DFT results

- the reaction Si3H8* → SiH3SiH2* + SiH3* on Si-terminated MnP-type RhSi(011) (axes b < a < c) precovered with 4.4 CH2CHCH2 per nm², 1.58 nm² cell: rev-vdW-DF2 (remark: this method missed its lab check on clean surfaces' barriers; the layer rearranges into a higher form than its reference, and a lower one may exist; no saddle, and the path may rise further) energy at the proposed path's maximum minus that of the non-interacting adsorbed products 4.08 eV
- H₂* → 2 H* on I-precovered Ir(111) (5.8 I/nm²), surface cell area 1.03 nm²: optB88-vdW//rev-vdW-DF2 (remark: the same calculation in rev-vdW-DF2 missed its lab check on clean surfaces' barriers; no saddle, as the path falls straight to the products) energy at the proposed path's maximum minus that of the non-interacting adsorbed products 0.83 eV, E_max of the proposed path vs. gas-phase reactant -0.07 eV